crystal	symmetry	functional	calculated bandgap energy [eV]
Sc4PtCu2Al	R-3m	DFT (r2SCAN)	0.00
KMoF6	Immm	hybrid DFT (HSE06)	2.20